Task: estimate the r2SCAN+DMFT at 600 K with a fixed double counting result for Fe6Ta4TiSb5 (space group #160).
Answer: resistivity change with the assumed scattering rate scaled by 0.1 1 % and κel (DMFT, PM phase, T = 600 K) 0.2 W/(m K)

Task: estimate the r²SCAN result for PON (space group Pca21).
Answer: volume 12.3 A^3/atom